Q: What does r2SCAN with HSE06 band edges give for As on N's site in Al7BN8 in Cm (an ordered alloy, on the 2a site with 1 B + 3 Al neighbours at a mean 1.83 Å) (remark: a charge may not be stable; such peaks were too low in GaN)?
A: The PL peak position for radiative electron capture by the +1 charge state is 2.98 eV.

Q: What does r2SCAN with HSE06 band edges give for Pd in an interstitial position in ordered Sc0.125Al0.875N in Cm, No. 8 (alloy with an ordered atomic arrangement) (remark: a lower state may be missing; not converged with the cell's size; such peaks were too low in GaN)?
A: The PL peak position for radiative electron capture by the +1 charge state is 2.78 eV.

Q: What does r2SCAN with HSE06 band edges give for a substitutional N impurity at the O site in rhombohedral perovskite lanthanum aluminate (remark: such peaks were too low in GaN; this method missed its lab check on levels)?
A: The PL peak position for radiative electron capture by the 0 charge state is 2.29 eV.

Q: What does r2SCAN with HSE06 band edges + a polaron self-interaction correction give for a substitutional Li impurity at the Y site in YAG (YAG) (remark: such peaks were too low in GaN)?
A: The PL peak position for radiative electron capture by the -1 charge state is 2.74 eV.

Q: What does r2SCAN with HSE06 band edges give for Mn on Mg's site in rutile MgF2 in P42/mnm (remark: such peaks were too low in GaN; this method missed its lab check on levels)?
A: The PL peak position for radiative electron capture by the +1 charge state is 3.51 eV.

Q: What does r2SCAN with HSE06 band edges + a polaron self-interaction correction give for a substitutional Gd impurity at the Hf site in ordered Hf0.5Zr0.5O2 in P2_1, No. 4 (alloy with an ordered atomic arrangement) (remark: a charge may not be stable; such peaks were too low in GaN; this method missed its lab check on levels)?
A: The PL peak position for radiative electron capture by the 0 charge state is 3.85 eV.

Q: What does r2SCAN with HSE06 band edges give for Pt in an interstitial position in ordered In0.125Al0.875N in Cm, No. 8 (alloy with an ordered atomic arrangement) (remark: a lower state may be missing; such peaks were too low in GaN)?
A: The PL peak position for radiative electron capture by the +1 charge state is 2.02 eV.

Task: estimate the r2SCAN with HSE06 band edges result for Si in an interstitial position in ordered In0.5Al0.5P in P-4m2, No. 115 (remark: a lower state may be missing; such peaks were too low in GaN).
Answer: PL peak position for radiative electron capture by the +1 charge state 0.75 eV

Q: What does r2SCAN with HSE06 band edges give for a substitutional Si impurity at the O site in α-alumina (remark: an unsure finite-size correction; such peaks were too low in GaN)?
A: The photoluminescence peak energy for radiative recombination of a valence-band hole with the defect in charge state +3 is 2.52 eV.

Q: What does r2SCAN with HSE06 band edges give for a substitutional Nb impurity at the B site in c-boron nitride (remark: such peaks were too low in GaN)?
A: The photoluminescence peak energy for radiative recombination of a valence-band hole with the defect in charge state 0 is 3.08 eV.